Simulation summary

Compound  Case  Method  Remark  Result
bcc W Σ5 (210)[001] symmetrical tilt grain boundary with Al impurity  lowest-energy site, one solute atom per 0.90 nm²  DFT-r2SCAN  -  nearest W neighbour distance from the Al solute 2.52 Å; Bader charge of the Al solute 1.72 e; Voronoi atomic volume of segregated Al 15.2 Å^3
amorphous Ge₂As₃Se₅ with one added Mo atom  charge +1 e, most stable site in each amorphous cell, cell-averaged  DFT-r2SCAN  this method missed its lab check; a learned potential made the glass; the guest binds to a flaw of the glass in some cells  NN distance around Mo 2.53 Å